Computed values

formula	symmetry	case	method	result
Al3Pt2	P-3m1	suspended 1.25 nm diameter [0001]-oriented nanowire, 40 atoms per repeat, as Al24Pt16	r2SCAN	broken-bond fraction of the ideal bulk-truncated structure (bulk bonds ≤ 3.09 Å) 20 %; ratio of undercoordinated to total atoms N_uc/N_tot for the ideal bulk truncation 60 %
TaSi2	P6222	suspended 1 nm diameter [0001]-oriented nanowire, 36 atoms per repeat, as Ta12Si24	r2SCAN	broken-bond fraction of the ideal bulk-truncated structure (bulk bonds ≤ 3.13 Å) 27 %; ratio of undercoordinated to total atoms N_uc/N_tot for the ideal bulk truncation 75 %
ZrSi2	Cmcm	suspended 0.84 nm diameter [001]-oriented nanowire, 12 atoms per repeat, as Zr4Si8	r2SCAN	broken-bond fraction of the ideal bulk-truncated structure (bulk bonds ≤ 3.27 Å) 31 %; ratio of undercoordinated to total atoms N_uc/N_tot for the ideal bulk truncation 92 %
TiSi2	Cmcm	suspended 1.04 nm diameter [100]-oriented nanowire, 21 atoms per repeat, as Ti7Si14	r2SCAN	broken-bond fraction of the ideal bulk-truncated structure (bulk bonds ≤ 3.1 Å) 23 %; ratio of undercoordinated to total atoms N_uc/N_tot for the ideal bulk truncation 67 %
W2N	I41/amd	suspended 0.8 nm diameter [100]-oriented nanowire, 18 atoms per repeat, as W12N6	r2SCAN	broken-bond fraction of the ideal bulk-truncated structure (bulk bonds ≤ 2.53 Å) 17 %; ratio of undercoordinated to total atoms N_uc/N_tot for the ideal bulk truncation 67 %
OsSi	Pm-3m	suspended 1.15 nm diameter [100]-oriented nanowire, 24 atoms per repeat, as Os12Si12	r2SCAN	broken-bond fraction of the ideal bulk-truncated structure (bulk bonds ≤ 3.05 Å) 22 %; ratio of undercoordinated to total atoms N_uc/N_tot for the ideal bulk truncation 67 %